DFT-r2SCAN predicts that the [1-10]-axis (111) symmetric tilt GB in rutile-structured TiO2 (remark: may depend on the cell's size) has a closest O-O contact distance of 2.54 Å, a d_min(O-Ti) of 1.78 Å and a closest Ti-Ti contact distance of 2.85 Å.